First-principles data

Within DFT-r2SCAN, trigonal CuGa35N36 (space group P3m1) is found to have a heat of formation of -0.59 eV/atom.
As2P2S7 (space group P21/c) was studied in r²SCAN+rVV10, where its heat of formation equals -0.23 eV/atom.
Within DFT-HSE06, tetragonal Cs3LiGe4O10 (space group P-421m) is found to have a heat of formation of -1.82 eV/atom.
Within DFT-r2SCAN, monoclinic ScNbSi2 (space group P21/m) is found to have a heat of formation of -0.75 eV/atom.
Within DFT-r2SCAN, TiCu2Zn (space group Fm-3m) is found to have a heat of formation of -0.19 eV/atom.
Within DFT-r2SCAN, CsLuScThTe2 (space group P4mm) is found to have a heat of formation of -0.95 eV/atom.
Within r²SCAN+rVV10, SbTe2 (space group C2/m) is found to have a heat of formation of -0.08 eV/atom.
hexagonal Mn3Fe3SiBP (space group P-6) was studied in DFT-r2SCAN, where its heat of formation equals -0.39 eV/atom.
Within DFT-PBEsol, tetragonal NpZr2C2N (space group P4/nmm) is found to have a heat of formation of -0.97 eV/atom.
tetragonal Y4ScSi3 (space group I4/mcm) was studied in DFT-r2SCAN, where its heat of formation equals -0.75 eV/atom.
Within DFT-r2SCAN, Hf2Zr3Ge5 (space group Pnma) is found to have a heat of formation of -0.80 eV/atom.
trigonal V2WO8 (space group P-3m1) was studied in r²SCAN+D4, where its heat of formation equals -2.40 eV/atom.
Within DFT-PBEsol, W7Tc5Zn2Si22 (space group Cmmm) is found to have a heat of formation of -0.49 eV/atom.
Mn2Si (space group P4/nmm) was studied in DFT-r2SCAN, where its heat of formation equals -0.12 eV/atom.
monoclinic LiGd2SiB3O10 (space group P21) was studied in DFT-r2SCAN, where its heat of formation equals -3.08 eV/atom.
Within DFT-r2SCAN, tetragonal BaOs4Al4 (space group P4/nmm) is found to have a heat of formation of -0.24 eV/atom.